First-principles data

| formula | system | theory | remark | charge state stable throughout the band gap of ZnO [e] |
|---|---|---|---|---|
| O vacancy near the a-Al₂O₃/ZnO(112̄0) interface | 4.2 Å into the amorphous Al2O3 from interface 2, at a site bonded to 3 Al | HSE06 | one site in one model; shallow levels aren't counted; a lower structure may be missing | 2 |